magnesium nickel oxide (Mg3NiO4) in Pm-3m by HSE06 hybrid DFT -> V/N 9.2 A^3/atom
LaVO3(TeO3) in P2_1, spin-unpolarized by r2SCAN+rVV10 -> bulk modulus B_0 63 GPa